DFT results

formula & case & theory & remark & result \\
\hline
amorphous Ga2O3 & Ga atom (neighbours O at 1.87, 1.89, 1.94, 1.98 and 2.17 Å; nearest metal Ga at 2.83 Å; 1.9 Å from the defect) at an O vacancy (charge +1; the missing O was bonded to 3 Ga; nearest metals Ga at 1.8 Å, Ga at 1.9 Å, Ga at 2.2 Å, Ga at 3.4 Å and Ga at 3.5 Å) & LAK on r2SCAN geometries & a learned potential made the glass; this form is never the stable one in HSE06 & net s spin on the atom (in its PAW sphere) 0.008 electrons; net p spin on the atom (in its PAW sphere) 0.013 electrons; net d spin on the atom (in its PAW sphere) 0.009 electrons \\
amorphous InGaZnO4 & Zn atom (neighbours O at 1.93, 1.97, 1.99 and 2.07 Å; H at 1.81 Å; nearest metal Zn at 2.80 Å; 1.81 Å from the defect) at an O vacancy holding two H (charge +1; as two H on metals; the missing O was bonded to 1 Ga and 3 Zn; nearest metals Zn at 1.8 Å, Zn at 1.9 Å, Zn at 2.6 Å, Ga at 3.1 Å and In at 3.4 Å) & HSE06 on r2SCAN geometries & a learned potential made the glass; the structure isn't a minimum in HSE06; this form is never the stable one in HSE06 & net s spin on the atom (in its PAW sphere) -0.010 electrons; net p spin on the atom (in its PAW sphere) -0.002 electrons; net d spin on the atom (in its PAW sphere) 0.056 electrons \\
a-In-Zn-O (cation ratio In:Zn = 1:2) & O atom (neighbours Zn at 1.97 Å (which has 4 O), Zn at 2.03 Å (5 O), In at 2.18 Å (5 O), In at 2.26 Å (6 O); 2.44 Å from the defect) at interstitial H (charge 0; as H on metal; nearest metals Zn at 1.7 Å, Zn at 1.8 Å, In at 2.3 Å, In at 2.7 Å and Zn at 3.5 Å) & HSE06 on r2SCAN geometries & a learned potential made the glass; this form is never the stable one in HSE06 & net s spin on the atom (in its PAW sphere) 0.004 electrons; net p spin on the atom (in its PAW sphere) 0.067 electrons \\
a-In–Ga–Zn–O with cation ratio In:Ga:Zn = 1:3:6 & O atom (neighbours Ga at 1.83 Å (which has 3 O), Zn at 1.97 Å (4 O), Zn at 2.01 Å (4 O), Zn at 2.22 Å (4 O); 3.1 Å from the defect) at an O vacancy (charge +1; the missing O was bonded to 1 Ga and 3 Zn; nearest metals Zn at 1.8 Å, Ga at 1.8 Å, Zn at 2.4 Å, Zn at 2.7 Å and Zn at 3.3 Å) & HSE06 on r2SCAN geometries & a learned potential made the glass; this form is never the stable one in HSE06 & net s spin on the atom (in its PAW sphere) 0.004 electrons; net p spin on the atom (in its PAW sphere) 0.057 electrons \\